DFT results

Formula  Space group  Method  Density of states N(E) averaged over approximately E<sub>F</sub> ± 0.4 eV [states/eV per atom]  Voigt–Reuss–Hill shear modulus [GPa]  VRH Young's modulus [GPa]  Elastic tensor component C<sub>11</sub> [GPa]  Elastic tensor component C<sub>12</sub> [GPa]  Elastic tensor component C<sub>13</sub> [GPa]
Ca<sub>2</sub>In<sub>8</sub>Pd  P4/mmm  PBEsol  0.433  25.67  66.18  84.18  32.96  38.78